Formula  Space group  Theory  Result
SrZn₃  Pmmn  r2SCAN  absorption cross section per unit volume of a small sphere in water from 400 to 700 nm 27 μm²/μm³; absorption cross section per unit volume of a small sphere in water from 700 to 1350 nm 3.8 μm²/μm³
Tl₂RaBr₈  C2/m  HSE06  computed energy gap 2.43 eV
La₂RuPd₃Ge₄  P4̄m2  r2SCAN  hyperbolic bandwidth 0.00 eV; average imaginary part of the interband relative permittivity (800–2500 nm) 34
Tb₂Co₃Ga₉  Cmcm  r2SCAN  PDOS(EF) of terbium 5d orbitals per eV per atom of Tb 0.48; PDOS(EF) of cobalt 3d orbitals per eV per atom of Co 0.75; PDOS(EF) of gallium 4s orbitals per eV per atom of Ga 0.022; PDOS(EF) of gallium 4p orbitals per eV per atom of Ga 0.16
Rb₂NaCaCl₅  Cmcm  r2SCAN+rVV10  me*[100] 0.48 m0; conduction-band effective mass along c 0.52 m0; me* along b 0.66 m0
Ca2RhIr3Sn4  P-4m2  r2SCAN  average QTAIM charge of Ca 1.47 e; average QTAIM charge of Rh -0.71 e; average QTAIM charge of Ir -1.42 e; average QTAIM charge of Sn 0.50 e
D019 Mn₃Ge  -  r2SCAN  imaginary part of the dielectric constant due to interband transitions at 3 eV 14; imaginary part of the dielectric constant due to interband transitions at 5 eV 10
Zr₃Co₄Ge₂Si₂  Immm  r2SCAN  elastic constant C44 107 GPa; elastic constant C55 111 GPa; elastic constant C66 138 GPa
Ta₄Sn  C2/m  r2SCAN  average QTAIM charge of Ta 0.16 e; average QTAIM charge of Sn -0.63 e
Ag₂O(SeO₄)  Pnnm  HSE06  computed minimum vertical gap between the valence and conduction bands 1.31 eV
Tl3VCl7  Cm  r2SCAN+U+rVV10  effective density of states in the valence band at room temperature 1.1e+20 cm^-3; energy separation to the next valence band of the same spin 0.10 eV; splitting between the highest spin-up and highest spin-down valence states 0.05 eV
Hf₃NbC₂N₂  R3̄m  r2SCAN  elastic constant C11 519 GPa; elastic constant C12 132 GPa; elastic constant C13 164 GPa; elastic constant C33 493 GPa; elastic constant C44 207 GPa; elastic constant C14 -28.5 GPa